orthorhombic YMn4Si2 [Cmmm], neutral Y_i center, pure-element reservoirs, 28-atom supercell by PET-OMat-S (machine-learned potential) -> defect formation enthalpy ΔH$_{f}$ 6.5 eV
Ta$_{2}$MoPt [P4/mmm] by HSE06 -> calculated energy gap 0.0 eV
MgHg$_{3}$Zn$_{2}$S$_{6}$ [Cm], neutral antisite mercury on the zinc sublattice (HgZn) (site 2 of 2), 36-atom cell, from the pure elements by r2SCAN -> defect formation enthalpy ΔH$_{f}$ 1.5 eV
HfVSnS$_{6}$ [Cm] by N12 (remark: doubtful: it includes the strain energy of another functional's geometry) -> formation energy from the elements -0.8 eV per atom